A neutral indium-on-scandium antisite (In_Sc) (site 2 of 3) in monoclinic Sc₅InN₆ (space group P2/m) (supercell of 24 atoms) was studied in r²SCAN, where its average outward breathing displacement of the defect's nearest neighbours equals 0.051 Å and its largest displacement of a host atom equals 0.060 Å.
Within r²SCAN, monoclinic Sn₂GeSiO₈ (space group C2) is found to have a density ρ of 4.079 g/cm^3, a mean nearest-neighbour (NN) spacing of 1.734 Å, a unit-cell parameter a of 7.066 Å, a lattice parameter b of 7.080 Å, a cell length c of 7.587 Å and a conventional-cell β of 90.40 °.